crystal; method; remark; reaction energy (electronic) [eV]; free energy of reaction, ΔGr, at 200 °C and a partial pressure of 1 bar for each gas [eV]; free energy of reaction, ΔGr, at 300 °C and a partial pressure of 1 bar for each gas [eV]; free energy of reaction, ΔGr, at 400 °C and a partial pressure of 1 bar for each gas [eV]
MoO2I2/H2 process for Mo, MoO2I2(g) + 3 H2(g) → Mo(s) + 2 H2O(g) + 2 HI(g); RPBE//rev-vdW-DF2; this method missed its lab check, putting depositions too far uphill; 0.82; 0.98; 0.95; 0.93